Crystal	Case	Method	Remark	Preferred charge state in the p-type limit (Fermi level at the GaAs VBM) [e]	Thermodynamically stable charge state at E_F = E_CBM in GaAs [e]
regular As–As bond with an extra O near the interface of As-terminated GaAs(001) capped by Al2O3	1.0 Å inside the GaAs from interface 1, where its top As-terminated (001) surface meets Al2O3	HSE06	one site in one model; shallow levels aren't counted; the passivant doesn't stay bonded at the defect; the defect moves or rebonds away from this site; includes a wider rearrangement of the stack	0.00	-2